{"compound": "lithium tantalum oxide Li₇TaO₆", "space_group": "No. 146", "method": "GLLB-SC", "remark": "doubtful: the result may have an error that comes from the set-up or the analysis", "electron effective mass [m₀]": 2.86}
{"compound": "SnSeO", "space_group": "No. 144", "system": "+1% biaxial strain parallel to (0001), zero out-of-plane strain", "method": "r2SCAN", "electron effective mass [m₀]": 0.29}
{"compound": "zinc molybdenum oxide Zn₂MoO₄", "space_group": "No. 15", "system": "+2.4% uniaxial strain parallel to [010]", "method": "r2SCAN", "remark": "doubtful", "electron effective mass [m₀]": 0.58}
{"compound": "LuSbO3", "space_group": "R3m", "method": "HSE06", "electron effective mass [m₀]": 0.63}
{"compound": "Cs₂SrS₂O₈", "space_group": "No. 166", "method": "r2SCAN", "electron effective mass [m₀]": 0.48}
{"compound": "Na2SnCl6", "space_group": "Fm-3m", "method": "r2SCAN", "electron effective mass [m₀]": 0.45}
{"compound": "C22H24S2", "space_group": "P-1", "method": "LDA", "remark": "doubtful: the result may owe much to the strain of another method's geometry", "electron effective mass [m₀]": 4.20}
{"compound": "lead mercury sulfide Pb₅HgS₆", "space_group": "No. 12", "system": "biaxially strained by +0.8% in the (001) plane", "method": "r2SCAN", "electron effective mass [m₀]": 0.22}
{"compound": "C₆N₄", "space_group": "No. 14", "method": "r2SCAN+D3(BJ)", "electron effective mass [m₀]": 1.39}
{"compound": "Ga₂Si₂O₇", "space_group": "No. 12", "method": "PBEsol", "electron effective mass [m₀]": 0.37}
{"compound": "Mg8SeTe7", "space_group": "Fmm2", "system": "+0.75% biaxial strain in the (100) plane", "method": "TASK", "remark": "doubtful", "electron effective mass [m₀]": 0.34}
{"compound": "Na₅H₄F", "space_group": "No. 166", "system": "biaxially strained by +1% in the (0001) plane", "method": "r2SCAN", "electron effective mass [m₀]": 0.52}